Calculated properties

When BeMnS2 (I-42d) (at 3 GPa) is calculated with DFT-PBEsol, the strong optical absorption onset E_onset at 10 μm⁻¹ is 1.781 eV, the reflectance R at λ = 589 nm is 35.66 %, the real part of the complex refractive index at 589 nm is 3.463, the optical constant k at λ = 589 nm is 1.270, the real part of the complex refractive index at 193 nm is 2.156 and the optical constant k at λ = 193 nm is 1.148.